Calculated properties

Compound & System & Theory & Minimum P–Ru separation [Å] & q_Bader(P solute) [e] & GB expansion along the plane normal, referenced to the clean GB [Å] \\
\hline
P-decorated (10-11)[1-210] symmetric tilt grain boundary in hcp Ru & taking the place of ruthenium atoms, 2.53 solute atoms per square nanometre & DFT (r2SCAN) & 2.44 & -0.36 & -0.07 \\
RuAl bicrystal (CsCl structure type) with Al atoms replaced by P at its Σ9 (221)[1-10] symmetric tilt boundary & with 1.25 solute atoms per square nanometre & DFT (r2SCAN) & 2.22 & -0.44 & -0.01 \\